According to RPBE + defect scattering theory, a substitutional Cl impurity at the Si site (Cl_Si) in MoSi2 (No. 139) (remark: not checked against measurements; only the initial slope, as a whole at.% may add far less) has a direction-averaged residual resistivity per atomic percent in the dilute limit of 154 μΩ cm per at.%.